Task: estimate the r²SCAN result for an H atom (of a hydroxyl; nearest O at 1.021 and 1.49 Å; its O has In at 2.19 Å (which has 6 O), In at 2.21 Å (6 O), In at 2.26 Å (6 O)) at interstitial H (charge +1; as a hydroxyl; nearest metals Ga at 2.5 Å, Ga at 2.6 Å, In at 2.6 Å, In at 2.7 Å and In at 2.7 Å) in non-crystalline InGaZnO$_4$ formed by cooling at 3 kelvin per picosecond (remark: such values missed their lab check, which had only other elements; a learned potential made the glass).
Answer: quadrupole coupling C_Q of ²H 0.145 MHz and field-gradient asymmetry η 0.08